Simulation summary

At the PET-OMAD-S (machine-learned potential) level, RbAgS [P63/mmc] (remark: without LO-TO splitting) shows a top zone-centre optical mode of 207 cm-1.